First-principles data

* SrAuGa₂Sn [Imm2]: r2SCAN resistivity times mean free path along worst axis 24.6 ×10⁻¹⁶ Ω m²
* YAu₂Si [Cmcm]: r2SCAN nearest neighbours (Au–Si) 2.60 Å, nearest neighbours (Y–Si) 2.97 Å
* cubic Laves phase CaPd₂: r2SCAN elastic constant (C11) 144 GPa, elastic constant (C12) 85.4 GPa, elastic constant (C44) 48.8 GPa
* LaYAu₂ [Amm2]: r2SCAN colour CIELAB (L*) 81, colour CIELAB (a*) -2, colour CIELAB (b*) 14, colour CIELAB (C*) 14
* Sr₃In₂Ga₄ [C2/m]: r2SCAN unscreened plasma energy of free electrons 3.67 eV, least unscreened plasma energy over polarisations 2.76 eV, lowest plasmon 11.27 eV, plasmonic quality −ε1/ε2 at 633 nm 0.17, sunlight absorbed by an opaque piece 52 %, daylight through a 10 nm film 38 %
* CsNpSe₂F [P2₁/m]: r2SCAN+rVV10 electron mass (along b) 5.1 m_e
* HfNbSi₂As₂ [P4mm]: r2SCAN field gradient Vzz (Hf) -0.84 ×10²¹ V/m², field gradient's asymmetry (Hf) 0.00, quadrupole coupling size (Hf) 68.7 MHz, highest NQR line (Hf) 14.7 MHz, field gradient Vzz (Nb) -4.07 ×10²¹ V/m², field gradient's asymmetry (Nb) 0.00
* Zr6Rh5Cu [Immm]: r2SCAN plasma frequency 4.53 eV, rms Fermi velocity 3.70 ×10⁵ m/s, resistivity times mean free path 9.82 ×10⁻¹⁶ Ω m², lowest plasma frequency 4.20 eV, highest plasma frequency 4.96 eV, resistivity times mean free path along best axis 8.13 ×10⁻¹⁶ Ω m²
* Cs₃HIBr [P2₁/m]: r2SCAN+rVV10 distance to the next valence band 0.00 eV
* Cd₂GeTe₄ [I-4]: r2SCAN + SOC valence split off energy 0.79 eV, valence spin splitting 0.00 meV, valence spin splitting coefficient α 0.30 eV Å, conduction spin splitting 0.00 meV, conduction spin splitting coefficient α 0.23 eV Å
* Hf₂ZrPt [P4/mmm]: r2SCAN states at the Fermi level 0.79 per eV per atom
* Cs₂TeCl [Cmcm]: r2SCAN+rVV10 nearest neighbours (Te–Te) 3.03 Å, nearest neighbours (Cs–Cl) 3.34 Å
* Fr₃PaTe₈ [I-42m]: r2SCAN+rVV10 field gradient Vzz (Pa) -14.7 ×10²¹ V/m², field gradient's asymmetry (Pa) 0.00
* Ca₃Fe₆Sn₂O₁₆ [Pm]: r2SCAN+U shifted to the HSE06 gap refractive index at 589 nm (at 8° from a) 2.12, refractive index at 589 nm (nearly perpendicular to the ab plane) 2.20, refractive index at 589 nm (along b) 2.24
* Ca₆MgIn [I4/mmm]: r2SCAN interband ε2 (0.5 eV) 67, interband ε2 (0.75 eV) 36, interband ε2 (1 eV) 31, interband ε2 (1.25 eV) 18, interband ε2 (1.5 eV) 9.1, interband ε2 (2 eV) 4.3
* Gd₄Zr₃O₁₂ [P-1]: HSE06 calculated least direct gap 5.78 eV